Simulation summary

wurtzite InAs in P63mc by PET-MAD-S 1.6 (machine-learned potential) -> C44 22.56 GPa
tetragonal Al₂GaScSb₄ in P4/mmm by SevenNet-0 (machine-learned potential) -> C44 7.15 GPa, ν_H 0.356
trigonal Zn₂SeTe in P3m1 by PET-OMat-S (machine-learned potential) -> C44 18.79 GPa, ν_H 0.292, polycrystalline P-wave velocity 3.816 km/s, transverse sound velocity v_t of the polycrystalline aggregate 2.070 km/s, elastic Debye temperature θ_D 230.4 K
trigonal Ge₅Si₇ in P3m1 by MACE-MPA-0 (machine-learned potential) -> C44 41.87 GPa, ν_H 0.253, Vickers hardness (empirical model) 7.224 GPa, polycrystalline P-wave velocity 6.352 km/s, transverse sound velocity v_t of the polycrystalline aggregate 3.654 km/s, elastic Debye temperature θ_D 433.7 K
rock-salt NbC in Fm-3m, on the lattice of NbN by DFT-PBE -> C44 189.2 GPa; vs measured: unstrained NbC (rock salt, Fm-3m): C44 = 150 GPa (single crystal)
hexagonal Ga₃In₂Ti₃ in P-6m2 by PET-OMat-S (machine-learned potential) -> C44 43.21 GPa
cubic PbNa in Pm-3m by DFT-PBE -> C44 19.46 GPa, ν_H 0.342
trigonal SnSi₅ in P3m1 by DFT (LDA) -> C44 44.86 GPa, ν_H 0.263, Vickers hardness (empirical model) 6.918 GPa, polycrystalline P-wave velocity 6.598 km/s, transverse sound velocity v_t of the polycrystalline aggregate 3.743 km/s, elastic Debye temperature θ_D 442.6 K